Task: estimate the r²SCAN result for C49 Si2Zr.
Answer: density of states within about 0.2 eV of the Fermi level 0.195 states/eV per atom

Q: What does r²SCAN+rVV10 give for PbSnSSe (Pmm2)?
A: The calculated gap between filled and empty levels is 0.088 eV.

Q: What does PET-OMAD-S+D3(BJ) (machine-learned potential) give for ordered Ga0.5In0.5N (C2/m)?
A: The volume is 11 Å³ per atom.

Q: What does optB86b-vdW give for a neutral As vacancy (next to 3 Ag and 6 Ca) in Ca3Ag3PAs2 (P3) (27-atom cell, from the pure elements) (remark: doubtful: it includes the strain energy of another functional's geometry)?
A: The defect formation energy is 3.4 eV.

Task: estimate the GGA-PBE result for the (101) surface plane of Bi2O2Te (I4/mmm) (11.4 Å thick film).
Answer: surface energy 0.5 J/m²

Q: What does GGA-PBE give for Sn substituting for Sb in B2SbAs (P-4m2) (1 in 8) (remark: doubtful)?
A: The substitution energy is 0.6 eV.

Task: estimate the GGA-PBE result for OsRu3 (Imm2).
Answer: density of states within about 0.4 eV of the Fermi level 0.795 states/eV per atom, Drude plasma energy (mean over directions) 8.077 eV, resistivity times mean free path, ρλ (mean over directions) 5.238 10⁻¹⁶ Ω m² and energy of mixing from Os and Ru in the P63/mmc structure -5.888 meV/atom

Q: What does GGA-PBE give for the (010) surface plane of CoPtSi2Ti2 (P2_1/m) (5.6 Å thick film) (remark: doubtful: it includes the strain energy of another functional's geometry)?
A: The surface energy is 2.5 J/m².